Q: What does DFT-r2SCAN give for the Ca24Mg7PtO32 (021) surface (No. 12)?
A: The specific surface energy is 1.33 J m⁻².

Task: estimate the DFT-r2SCAN result for the SrNd2Ga2O7 (111) surface (No. 63).
Answer: specific surface energy 1.28 J m⁻²

Task: estimate the r²SCAN+rVV10 result for the Cs4Bi2O5 (001) surface (No. 2).
Answer: specific surface energy 0.24 J m⁻²

Task: estimate the r²SCAN+rVV10 result for the Bi2MgTe4 (001) surface (No. 12).
Answer: specific surface energy 0.24 J m⁻²

Task: estimate the DFT-r2SCAN result for the (111) surface of La2GaN3 (C2/c).
Answer: specific surface energy 1.20 J m⁻²

Q: What does DFT-r2SCAN give for the ZnBeSe2 (010) surface (No. 6)?
A: The specific surface energy is 0.38 J m⁻².

Q: What does r²SCAN+U give for the (21-30) face of MoO3 (molybdenum trioxide) (No. 176)?
A: The specific surface energy is 0.35 J m⁻².

Task: estimate the r²SCAN+U result for the NiAl2GeO6 (10-12) surface (No. 164).
Answer: specific surface energy 1.33 J m⁻²